First-principles data

formula & space group & case & method & remark & result \\
\hline
Ir3Ni7 & No. 12 & - & HSE06 & - & calculated electronic band gap 0.0 eV \\
Ru5PdGa5Pb & No. 5 & short dopant–dopant distance & HSE06 & doubtful: it includes the strain energy of another functional's geometry & pair interaction energy E_int (negative values indicate attraction) -0.018 eV \\
Zr4TiZn & P4/mmm & (110) surface, 8.7 Å film & r2SCAN & - & density of states N(E) averaged over approximately EF ± 0.2 eV 1.411 states/eV per atom \\
Ti2Ir2In & P4/mbm & neutral Ti-on-In antisite, 30-atom cell, from the pure elements & TM & doubtful: it includes the strain energy of another functional's geometry & formation energy E_f 0.1 eV \\
BaP2O4H4 & No. 68 & neutral H vacancy defect, 44 atoms per supercell & DD-RSH-CAM & - & calculated widest DOS gap near the Fermi level EF 5.407 eV; calculated energy gap between occupied and unoccupied states 5.407 eV; total spin magnetic moment of the cell 1 μ_B; largest atomic spin magnetic moment 0.258 μ_B \\
wurtzite MgSe & P63mc & Si substituting for Se, 1 in 36 & vdW-DF-C09 & doubtful: it includes the strain energy of another functional's geometry & substitution energy E_sub 5.4 eV \\
AlSiCN & No. 156 & (11-20) slab, 10.8 Å thin film & HSE06 & - & E_vac − E_CBM 2.8 eV \\
Ba2GaSe & No. 63 & (001) slab, 4.5 Å thin film & PBEsol & - & density of states N(E) averaged over approximately EF ± 0.2 eV 0.517 states/eV per atom \\
MgHf2Ga9 & No. 123 & Ta substituting for Hf, 1 out of 8 & MS1 & doubtful: it includes the strain energy of another functional's geometry & substitution energy E_sub 1.4 eV \\
Au5Cu6Zn & Immm & Ga substituting for Au (site 2 of 3), 1 in 15 & HSE06 & doubtful: it includes the strain energy of another functional's geometry & substitution energy E_sub -0.3 eV \\
Cd5Se4Te & I-4 & - & GAM & doubtful & mean high-frequency relative permittivity 7.770; n∞ (orientational average) 2.788 \\
TaNbW2C3 & R3m & - & PBEsol & - & density of states N(E) averaged over approximately EF ± 0.4 eV 0.438 states/eV per atom \\